We ran rev-vdW-DF2 on a neutral Pd antisite on the Ta site in monoclinic Ta2PdSe6 (C2/m, No. 12) (27-atom cell) and found that its density of electronic states g(E) within roughly 0.4 eV on either side of the Fermi level is 0.294 states/eV per atom.
When a (110)-oriented tetragonal ScInN2 surface (P4/mmm, No. 123) (9.1 Å film) is calculated with r2SCAN, the surface energy is 1.1 J/m^2.
When a (100)-oriented orthorhombic ZrNiSi2 surface (Pmn21, No. 31) (7.7 Å film) is calculated with MACE-MPA-0 (machine-learned potential), the surface energy is 1.6 J/m^2.
We ran r2SCAN on tetragonal SnSiGe2 (P-4m2, No. 115) and found that its elastic Debye temperature θ_D is 349.8 K.
When MgAg2La (Fm-3m) is calculated with PET-OMAD-S (machine-learned potential) (remark: doubtful: the cell and its end members may not have kept one structure), the E_mix (ref. Mg3La and Ag3La, both Fm-3m) is -115.7 meV per atom.
When AuCu4Al5 (Cm) is calculated with PET-OMat-S (machine-learned potential), the lowest zone-center optical phonon frequency (negative if imaginary) is 75.59 cm^-1.
When a 2D slab of Si3C5 is calculated with PBEsol, the average two-dimensional elastic modulus E_2D is 182.4 N/m.
When rhombohedral Li2NbBiO6 (R-3, No. 148) is calculated with SevenNet-l3i5 (machine-learned potential), the VRH shear modulus G is 64.57 GPa, the aggregate Young's modulus Y (VRH) is 164.4 GPa, the elastic stiffness constant C11 is 210.4 GPa, the elastic stiffness constant C12 is 67.62 GPa, the elastic stiffness constant C13 is 87.44 GPa and the elastic stiffness constant C33 is 181.3 GPa.
When monoclinic Zn2GeSiN4 (Pc, No. 7) is calculated with PET-OMat-S (machine-learned potential), the ΔE_f is -0.5 eV atom⁻¹.
We ran r2SCAN on the (010) surface of Te2GeO6 (P21/c) (13.8 Å film) (remark: doubtful: it includes the strain energy of another functional's geometry) and found that its surface energy is 1.0 J/m^2.
When the (11-20) surface of wurtzite AlAs (P63mc) (8.0 Å film) is calculated with PBE0@PBE, the conduction band minimum below the vacuum level is 3.3 eV. When AlAs (zincblende, F-43m) is measured, the electron affinity is 3.5 eV (298 K).
When hexagonal FePd (P63/mmc, No. 194) is calculated with PBEsol, the cell volume per atom is 13 Å3/atom.